When the reaction cyclo[CH(Si)CHCHCHCH]* → (Cp)* + Si* on Si-terminated Mo3Si(110) is calculated with RPBE//rev-vdW-DF2, the energy barrier for the surface reaction from the adsorbed initial state is 0.44 eV.

We ran ωB97M-V//ωB97X-D3(BJ) on the WCl⁻ + S dissociation channel of isolated WSCl⁻ (remark: not checked against measurements; a ground state's spin is unsure) and found that its energy change on dissociation at 0 K is 6.02 eV.

We ran r²SCAN on r²SCAN+rVV10 geometries on a surface O atom (bonded to H and Si, and to Hf of the adsorbate; level with the adsorbate-free surface's top heavy atom) beside the adsorbed product of the step O-Hf(NEt2)3* + H2O → O-Hf(NEt2)2(OH)* + HNEt2 (earlier: Hf(NEt2)4 binds at O-H and loses NEt2 as HNEt2) on α-cristobalite SiO₂(101) with 4.9 Q³ silanols/nm² (coverage 0.61 per nm²) (remark: the product may have lower forms) and found that its O Bader charge (ground state) is -1.50 e and its net Bader charge of the core-ionized oxygen atom, core-hole charge included is -0.91 e.

When the gas-phase dissociative ionization e⁻ + MoCpH(CO) → MoCpH + CO⁺ + 2 e⁻ is calculated with r²SCAN-D4//ωB97X-D3(BJ) (remark: not checked against measurements; a ground state's spin is unsure), the thermochemical threshold E_th(0 K) is 15.92 eV.